Calculated properties

cubic Ca6Ge2SO (No. 225) by SevenNet-0 (machine-learned potential) (remark: doubtful: the cell and its end members may not have kept one structure) → E_mix (ref. Ca3GeO and Ca3GeS, both Pm-3m) 19.51 meV atom⁻¹